First-principles data

Calculations on NaB₁₅ (Imma, orthorhombic) with r²SCAN+rVV10 yield a binding energy per atom relative to free atoms of 6.05 eV atom⁻¹.

Calculations on α-manganese monoarsenide (P6₃/mmc, hexagonal) with r²SCAN yield a binding energy per atom relative to free atoms of 3.50 eV atom⁻¹.

Calculations on Cr₃Si (trichromium silicide) (Pm-3n, cubic) with r²SCAN+rVV10 yield a binding energy per atom relative to free atoms of 4.20 eV atom⁻¹.

Calculations on orthorhombic palladium diselenide (Pbca, orthorhombic) with r²SCAN yield a binding energy per atom relative to free atoms of 3.38 eV atom⁻¹.

With diffusion Monte Carlo, we obtain for H-form phosphorus(V) oxide (on the r2SCAN+rVV10 structure) a binding energy per atom relative to free atoms of 5.01 eV atom⁻¹. When it is measured, the cohesive energy is 4.9512 eV per atom (hexagonal, 0 K).

With r²SCAN, we obtain for Ca3Al2Si3O12 (Ia-3d) a binding energy per atom relative to free atoms of 6.38 eV atom⁻¹.

With r²SCAN, we obtain for D023 hafnium trialuminide a binding energy per atom relative to free atoms of 4.72 eV atom⁻¹.

With r²SCAN, we obtain for orthorhombic zinc silicon nitride a binding energy per atom relative to free atoms of 4.90 eV atom⁻¹.

Calculations on aragonite calcium carbonate (Pnma, orthorhombic) with r²SCAN yield a binding energy per atom relative to free atoms of 6.08 eV atom⁻¹. Experimentally, CaCO3 (R-3c) has a cohesive energy of 2849.3 kJ/mol (298.15 K, enthalpy of atomisation at 298 K).

With r²SCAN, we obtain for gamma-tungstic oxide a binding energy per atom relative to free atoms of 6.44 eV atom⁻¹. In experiments on it, the cohesive energy is 2439.8 kJ/mol, or 6.3217 eV per atom (enthalpy of atomisation at 298.15 K).

With r²SCAN, we obtain for Ba4Ru3O10 (Cmce) a binding energy per atom relative to free atoms of 5.43 eV atom⁻¹.

Calculations on K (potassium metal) (Im-3m, cubic) with r²SCAN yield a binding energy per atom relative to free atoms of 0.85 eV atom⁻¹. When it is measured, the cohesive energy is 21.3 kcal/mol (heat of sublimation).

With r²SCAN, we obtain for Na₂ZnGe₂S₆ (Cc, monoclinic) a binding energy per atom relative to free atoms of 3.50 eV atom⁻¹.

With r²SCAN+rVV10, we obtain for cubic spinel zinc gallium oxide a binding energy per atom relative to free atoms of 4.80 eV atom⁻¹.

Calculations on OsAl₂ (I4/mmm, tetragonal) with r²SCAN+rVV10 yield a binding energy per atom relative to free atoms of 5.97 eV atom⁻¹.

Calculations on elpasolite cesium sodium iron chloride with r²SCAN yield a binding energy per atom relative to free atoms of 3.34 eV atom⁻¹.

Calculations on KAg2PS4 (I-42m) with r²SCAN+rVV10 yield a binding energy per atom relative to free atoms of 3.48 eV atom⁻¹.

With r²SCAN, we obtain for Cd₂SiO₄ (cadmium orthosilicate) (Fddd, orthorhombic) a binding energy per atom relative to free atoms of 4.65 eV atom⁻¹.

With r²SCAN, we obtain for MgNi₃C (Pm-3m, cubic) a binding energy per atom relative to free atoms of 4.77 eV atom⁻¹.

Calculations on monoclinic gallium(II) telluride (on the r2SCAN+rVV10 structure) with RPA yield a binding energy per atom relative to free atoms of 2.91 eV atom⁻¹.

Calculations on monoclinic Cu2GeS3 (Cc) with r²SCAN+rVV10 yield a binding energy per atom relative to free atoms of 4.01 eV atom⁻¹.

Calculations on K₃Ta₂AsSe₁₁ (Cc, monoclinic) with r²SCAN+rVV10 yield a binding energy per atom relative to free atoms of 3.92 eV atom⁻¹.

Calculations on infinite-layer LaNiO₂ with r²SCAN yield a binding energy per atom relative to free atoms of 6.01 eV atom⁻¹.

With r²SCAN, we obtain for eta-TiNi₃ (P6₃/mmc, hexagonal) a binding energy per atom relative to free atoms of 5.11 eV atom⁻¹.